| crystal | system | method | remark | highest occupied level of the slab (after the step, with any gaseous product gone, relative to vacuum) [eV] | lowest unoccupied level of the slab (after the step, with any gaseous product gone, relative to vacuum) [eV] | change in the cell's outward dipole (after the step, with any gaseous product gone, from the surface before the step) [e Å] |
|---|---|---|---|---|---|---|
| (101) face of α-cristobalite (SiO2) bearing 4.9 single silanols (≡Si–OH) per square nanometre | reaction Y-O-H* + AlMe3 → Y-O-AlMe2* + CH4 (next cycle's ligand exchange; following O-H* + YCp3 → O-Y(C5H5)2* + CpH and then O-Y(C5H5)2* + H2O → O-Y(C5H5)(OH)* + CpH and then O-Y(C5H5)(OH)* + H2O → O-Y(OH)2* + CpH; the grafted Y is bonded to three O and one OH of the surface), in-plane supercell area of 1.63 nm² | r2SCAN+rVV10 | a surface group had already gained or lost an atom, unlike in the equation; the starting fragment isn't quite the equation's | -5.73 | -1.55 | -0.20 |